Simulation summary

Q: What does r2SCANh give for La₃LuHf₄O₁₄ in #166?
A: The magnetization M is 0.00 μB/atom.

Task: estimate the PBE result for Li3YSb2 in P-3m1.
Answer: magnetization M 0.00 μB/atom

Q: What does r2SCAN+rVV10 give for ordered Cs₀.₅Rb₁.₅Br₃ in #107?
A: The magnetization M is 0.00 μB/atom.

Task: estimate the r²SCAN result for beta-silver metavanadate in #8.
Answer: magnetization M 0.00 μB/atom